r²SCAN+rVV10 predicts that trigonal Cl6PaRbTl in P-31c has a splitting between the top valence band and the next same-spin band of 0.00 eV and a magnitude of the VBM offset between spin channels of 2.45 eV.

r2SCAN predicts that orthorhombic BiClO3Se in Pnma has a hole effective mass along the a axis of 3.6 m_0, a b-axis hole effective mass of 4.8 m_0 and a mh* (∥ c) of 8.6 m_0.

r2SCAN predicts that orthorhombic C2DyW in Pnma has a ħω_p of 3.25 eV, a r.m.s. Fermi speed of 4.39 ×10⁵ m/s, a ρ·λ of 21.9 ×10⁻¹⁶ Ω m², a lowest free-carrier plasma energy of 2.49 eV, a highest plasma frequency ωp in any direction of 3.81 eV and a ρλ product along the best axis of 17.2 ×10⁻¹⁶ Ω m².

r2SCAN gives monoclinic InSiY4 in P2_1/m an Y-4d N(EF) per eV per Y atom of 0.71, an In-5s N(EF) per eV per In atom of 0.020, an In-5p N(EF) per eV per In atom of 0.24 and a Si-3p N(EF) per eV per Si atom of 0.11.

r²SCAN+U gives monoclinic AgBa2F12Ni3 in C2/m an opposite-spin valence band edge below the VBM of 0.06 eV and an E_CBM(opposite spin) − E_CBM of 3.72 eV.

r²SCAN+U gives LaYTi2O6 in Pmc21 a ⟨V_Bader⟩(La) of 17.4 Å3, a ⟨V_Bader⟩(Y) of 12.3 Å3, a ⟨V_Bader⟩(Ti) of 7.8 Å3 and a ⟨V_Bader⟩(O) of 12.7 Å3.

r²SCAN+U gives monoclinic MnO6Sr2Ta in P2_1/c a bulk modulus K of 156 GPa.

r²SCAN+rVV10 gives Sr2P3 in P21/c a second-order elastic constant C44 of 24.5 GPa, a second-order elastic constant C55 of 25.9 GPa, a second-order elastic constant C66 of 40.1 GPa, a second-order elastic constant C15 of 1.9 GPa, a second-order elastic constant C25 of 1.5 GPa and a second-order elastic constant C35 of -0.3 GPa.

r2SCAN predicts that Li8PuS6 in R-3 has an average Bader charge of Li of 0.89 e, an average Bader charge of Pu of 1.98 e and an average Bader charge of S of -1.51 e.

r2SCAN predicts that rhombohedral RbS2Sc in R-3m has a me* (∥ ab) of 0.64 m_0 and an electron effective mass along the c axis of 0.97 m_0.

r2SCAN predicts that monoclinic AgHgPS3 in Cc has a calculated electronic band gap of 1.4 eV.

r2SCAN predicts that cubic Ni4SnY in F-43m has a reflectance at 450 nm of 53 %, a reflectance at 550 nm of 54 %, a reflectance at 633 nm of 50 % and a reflectance at 650 nm of 50 %.